Calculated properties

Cu<sub>2</sub>CdSnTe<sub>4</sub> (I-42m) was studied in DFT-r2SCAN, where its unit-cell parameter a equals 6.254 angstrom, its lattice parameter c equals 12.37 angstrom, its volumetric mass density equals 5.962 g/cc, its average nearest-neighbor distance ⟨d<sub>NN</sub>⟩ equals 2.644 angstrom and its average nearest-neighbor distance around Te (CN = 4) equals 2.704 angstrom. As measured, it has a = 6.196 Å (tetragonal) and a density of 6.127 g/cm³ (stannite, 300 K, X-ray). Al<sub>4</sub>N<sub>3</sub>P (Pm) (+1.5% isotropic strain within the (001) plane) was studied in DFT-HSE06, where its unit-cell parameter a equals 5.365 angstrom, its b-axis length equals 3.323 angstrom, its lattice parameter c equals 5.692 angstrom, its volumetric mass density equals 2.961 g/cc, its average nearest-neighbor distance ⟨d<sub>NN</sub>⟩ equals 1.955 angstrom and its shortest Al–neighbor distance in the first coordination shell equals 1.859 angstrom. Within DFT-r2SCAN, GaAl<sub>2</sub>N<sub>3</sub> (Immm) is found to have a unit-cell parameter a of 2.900 angstrom, a b-axis length of 4.102 angstrom, a lattice parameter c of 8.705 angstrom, a volumetric mass density of 5.315 g/cc, an average nearest-neighbor distance ⟨d<sub>NN</sub>⟩ of 2.025 angstrom and a shortest Al–neighbor distance in the first coordination shell of 2.012 angstrom. LaScPt2Zn (I-4m2) (-3% biaxial strain in the (001) plane) was studied in DFT-r2SCAN, where its unit-cell parameter a equals 3.970 angstrom, its lattice parameter c equals 12.86 angstrom, its volumetric mass density equals 10.48 g/cc, its average nearest-neighbor distance ⟨d<sub>NN</sub>⟩ equals 2.773 angstrom, its shortest Zn–neighbor distance in the first coordination shell equals 2.681 angstrom and its largest Zn–ligand distance in the first coordination shell equals 2.807 angstrom. Within DFT-HSE06, NaAsSe<sub>2</sub> (R-3m) is found to have a unit-cell parameter a of 3.892 angstrom, a lattice parameter c of 20.91 angstrom, a volumetric mass density of 4.647 g/cc and an average nearest-neighbor distance ⟨d<sub>NN</sub>⟩ of 2.774 angstrom. hafnium tungstate (HfW<sub>2</sub>O<sub>8</sub>) (P-3m1) (-0.8% isotropic strain within the (0001) plane) was studied in HSE06+D3, where its unit-cell parameter a equals 5.797 angstrom, its lattice parameter c equals 6.283 angstrom, its volumetric mass density equals 6.123 g/cc, its average nearest-neighbor distance ⟨d<sub>NN</sub>⟩ equals 1.789 angstrom, its shortest W–neighbor distance in the first coordination shell equals 1.721 angstrom and its largest W–ligand distance in the first coordination shell equals 1.791 angstrom. ordered WS<sub>1.5</sub>Te<sub>0.5</sub> (P3m1) (uniaxial strain ε = -1% along [11-20]) was studied in r2SCAN+D3(BJ), where its unit-cell parameter a equals 3.247 angstrom, its lattice parameter c equals 12.86 angstrom, its volumetric mass density equals 8.417 g/cc, its average nearest-neighbor distance ⟨d<sub>NN</sub>⟩ equals 2.458 angstrom, its shortest S–neighbor distance in the first coordination shell equals 2.401 angstrom and its largest S–ligand distance in the first coordination shell equals 2.427 angstrom. Ba<sub>2</sub>ZrTiN<sub>4</sub> (P4mm) (+2.4% isotropic strain within the (001) plane) was studied in DFT-HSE06, where its unit-cell parameter a equals 4.143 angstrom, its lattice parameter c equals 8.083 angstrom, its volumetric mass density equals 5.622 g/cc, its average nearest-neighbor distance ⟨d<sub>NN</sub>⟩ equals 2.176 angstrom, its shortest Ba–neighbor distance in the first coordination shell equals 2.770 angstrom and its largest Ba–ligand distance in the first coordination shell equals 3.512 angstrom.